Simulation summary

formula, symmetry, case, method, result
GaGeTe, R-3m, -, "r2SCAN, of the electrons alone, at long wavelengths", birefringence magnitude 0.484; refractive index 3.207
NaSr₂NdTi₄O₁₂, "P4̄2m, No. 111", (100) surface, r2SCAN+rVV10, surface energy per unit area 1.45 J m-2